Calculated properties

With r²SCAN+rVV10, we obtain for IrCoRhAl₄ [Amm2] (-2% biaxial strain parallel to (001)) a density of states N(E) averaged over approximately E_F ± 0.2 eV of 0.356 states/eV per atom, an E(ε) − E(0) of 14.14 meV/atom and an average in-plane normal stress (+ tensile, − compressive) of -8.388 GPa. Calculations on mitrofanovite Pt₃Te₄ [R-3m] (under 2 GPa) with GGA-PBEsol yield a density of states N(E) averaged over approximately E_F ± 0.2 eV of 0.316 states/eV per atom. Calculations on CrRePt6 [P4/mmm] with GGA-PBEsol yield a density of states N(E) averaged over approximately E_F ± 0.2 eV of 0.953 states/eV per atom, a spin polarization around the Fermi energy of 28.69 % and a maximum site-projected spin moment of 2.942 Bohr magnetons. Calculations on Ba₂TaGeO₆ [P4/mmm] (constrained to the Ba₂TaSnO₆ lattice) with GGA-PBEsol yield a density of states N(E) averaged over approximately E_F ± 0.2 eV of 0.081 states/eV per atom, a G_H of 74.20 GPa, a Hill-averaged Young's modulus of 179.8 GPa, an elastic stiffness c11 of 227.8 GPa, an elastic stiffness c12 of 66.75 GPa and an elastic stiffness c13 of 57.38 GPa. With TM, we obtain for MnP-type IrSi [Pnma] (+1% biaxial strain in the (001) plane) a density of states N(E) averaged over approximately E_F ± 0.2 eV of 0.417 states/eV per atom, an E(ε) − E(0) of 2.867 meV/atom and an average in-plane normal stress (+ tensile, − compressive) of 3.436 GPa. With GGA-PBEsol, we obtain for Hf₆NiPt [Pm-3] (constrained to the Nb₆NiPt lattice) a density of states N(E) averaged over approximately E_F ± 0.2 eV of 0.972 states/eV per atom. With optPBE-vdW, we obtain for Y₃MnAl₃Si₂ [P-62m] a density of states N(E) averaged over approximately E_F ± 0.2 eV of 0.568 states/eV per atom, a spin polarization around the Fermi energy of -54.49 % and a maximum site-projected spin moment of 2.088 Bohr magnetons. With BLYP, we obtain for ordered Zr₀.₈Ti₀.₂N [C2/m] (constrained to the Zr₄TiO₅ lattice) a density of states N(E) averaged over approximately E_F ± 0.2 eV of 0.404 states/eV per atom. Calculations on InYSe₂ [C2/c] with GGA-PBEsol (remark: doubtful: it relaxed to a cell whose proportions differ from the given one's by over 8%) yield a density of states N(E) averaged over approximately E_F ± 0.2 eV of 0.368 states/eV per atom. Calculations on rhenium trioxide (ReO₃) [P6/mmm] (constrained to the WO₃ lattice) with HSE yield a density of states N(E) averaged over approximately E_F ± 0.2 eV of 0.166 states/eV per atom and a mean carrier speed at the Fermi energy of 8.726 10⁵ m/s. Calculations on LuMn₂Sn₂ [I4/mmm] with MS0 (remark: not the ground state) yield a density of states N(E) averaged over approximately E_F ± 0.2 eV of 0.683 states/eV per atom and a maximum site-projected spin moment of 3.597 Bohr magnetons. Calculations on RbIrSbO₆ [P312] with GGA-PBEsol yield a density of states N(E) averaged over approximately E_F ± 0.2 eV of 0.653 states/eV per atom, a spin polarization around the Fermi energy of 35.95 % and a maximum site-projected spin moment of 0.759 Bohr magnetons.